{"formula": "polar Pca2₁ HfO2 containing Mg on 3.12% of cation sites together with compensating O-site vacancies on 1.56% of O sites", "case": "polar-phase (001) in-plane lattice, ε∥ = +2%, this phase in its lowest-energy epitaxial orientation, single quasirandom Hf31MgO63 supercell", "xc": "HSE06 on r²SCAN+rVV10 geometries", "remark": "not checked against measurements", "theoretical band gap (counting any defect levels) [eV]": 5.41}
{"formula": "B1 MgO in which 2 Mg atoms are replaced by Al and 2 O atoms by N, in 16 formula units", "case": "lowest arrangement found, stress-free, space group Fmmm", "xc": "HSE06 on r²SCAN+rVV10 geometries", "remark": "not checked against measurements", "theoretical band gap [eV]": 5.27}
{"formula": "centrosymmetric orthorhombic (Pbcn) Hf0.75Zr0.25O2 with Sc dopants on 12.5% of the metal sites and dopant-compensating vacancies on 3.12% of the O sites", "case": "σ = 0, single SQS configuration, Hf21Zr7Sc4O62", "xc": "r²SCAN", "remark": "not checked against measurements", "theoretical band gap (counting any defect levels) [eV]": 4.32}
{"formula": "Be-doped rocksalt AlN with 18.8% cation substitution and charge-compensating vacancies on 6.25% of the nitrogen sites", "case": "σ = 0, single SQS configuration, Al39Be9N45", "xc": "HSE06 on r²SCAN+rVV10 geometries", "remark": "this method missed its lab check", "theoretical band gap (counting any defect levels) [eV]": 3.36}